Computed values

CdPb3O4, atomically thin sheet, +0.8% biaxial strain in its plane
functional: rev-vdW-DF2
remark: doubtful
electron affinity: 2.89 eV

Zn3S2Se (I-4m2)
functional: WC
hole mass (harmonic mean over directions): 0.318 m_e

tetragonal Ti4CN (I-4m2)
functional: PBEsol
lattice constant a: 4.157 Å
lattice constant c: 8.801 Å
density: 4.748 g/cm³
mean distance to the nearest neighbour: 2.056 Å
shortest distance from Ti to its first shell of neighbours: 2.045 Å
longest distance from Ti to its first shell of neighbours: 2.085 Å

PtSSe, sheet, +1.5% biaxial strain in its plane
functional: MACE-MPA-0 (machine-learned potential)
energy relative to the unstrained cell: 4.658 meV/atom
mean in-plane stress, positive in tension: 1.292 N/m